Within PET-OMat-S (machine-learned potential), ZrWN₂ (space group #174) (biaxially strained by -2% in the (0001) plane) is found to have an energy relative to the unstrained structure of 17.28 meV per atom and an avg. in-plane stress (+ = tension) of -11.87 GPa.
Within PBEsol, Ag5CuSn2 (space group Pmm2) (-1.5% uniaxial strain along [100]) (remark: doubtful) is found to have an energy relative to the unstrained structure of 1.500 meV per atom.
Ge₂SnSiO₈ (space group #1) (-2.25% equibiaxial strain in (001), other strain components zero) was studied in MACE-MPA-0 (machine-learned potential), where its energy relative to the unstrained structure equals 3.596 meV per atom and its avg. in-plane stress (+ = tension) equals -1.433 GPa.
AsSI (space group #62) (biaxially strained by -2% in the (001) plane) was studied in rev-vdW-DF2, where its energy relative to the unstrained structure equals 3.702 meV per atom and its avg. in-plane stress (+ = tension) equals -1.099 GPa.
SnGe₄SiN₈ (space group #6) (uniaxially strained by -2.4% along [100]) was studied in PBEsol, where its energy relative to the unstrained structure equals 3.603 meV per atom and its stress along the uniaxial loading direction (positive for tension) equals -3.642 GPa.
ZrO₂ (space group #137) (-2.4% equibiaxial strain in (001), other strain components zero) was studied in rigid-ion Morse (force field) (remark: doubtful), where its energy relative to the unstrained structure equals 33.61 meV per atom and its avg. in-plane stress (+ = tension) equals -21.59 GPa.
Within PBEsol, Cd3Se2Te (space group P3m1) (+2% biaxial strain in the (0001) plane) is found to have an energy relative to the unstrained structure of 5.815 meV per atom and an avg. in-plane stress (+ = tension) of 1.530 GPa.
Within PET-OMAD-S+D3(BJ) (machine-learned potential), Hg₂STe (space group #115) (uniaxially strained by +1% along [001]) is found to have an energy relative to the unstrained structure of 0.267 meV per atom and a stress along the uniaxial loading direction (positive for tension) of 0.296 GPa.
Within PBE, β-FeB (space group Pnma) (+2% biaxial strain in the (001) plane) (remark: doubtful) is found to have an energy relative to the unstrained structure of 9.516 meV per atom.
Within PET-MAD-S 1.6 (machine-learned potential), AlW₂Mo₃ (space group #6) (biaxially strained by +2% in the (100) plane) is found to have an energy relative to the unstrained structure of 15.65 meV per atom and an avg. in-plane stress (+ = tension) of 7.954 GPa.
NaMg14V (space group P-6m2) (+1.6% biaxial strain in the (0001) plane) was studied in MACE-MPA-0 (machine-learned potential), where its energy relative to the unstrained structure equals 2.569 meV per atom and its avg. in-plane stress (+ = tension) equals 1.086 GPa.
Within PBE, MoN (space group #194) (uniaxially strained by -3% along [0001]) (remark: doubtful) is found to have an energy relative to the unstrained structure of 19.06 meV per atom.
Within PBE+D3(BJ), Cd₂ZnCl₆ (space group #164) (uniaxially strained by +1.5% along [11-20]) is found to have an energy relative to the unstrained structure of 0.552 meV per atom and a stress along the uniaxial loading direction (positive for tension) of 0.495 GPa.
MgZnSc4O8 (space group F-43m) (+2.4% uniaxial strain along [001]) was studied in SevenNet-l3i5 (machine-learned potential), where its energy relative to the unstrained structure equals 3.053 meV per atom and its stress along the uniaxial loading direction (positive for tension) equals 3.397 GPa.
pyrite-type CdS₂ (uniaxially strained by +2% along [111]) was studied in PBEsol, where its energy relative to the unstrained structure equals 1.681 meV per atom and its stress along the uniaxial loading direction (positive for tension) equals 1.403 GPa.
Within PBE, Li2SbNbO6 (space group R-3) (+0.75% uniaxial strain along [0001]) is found to have an energy relative to the unstrained structure of 0.335 meV per atom and a stress along the uniaxial loading direction (positive for tension) of 1.263 GPa.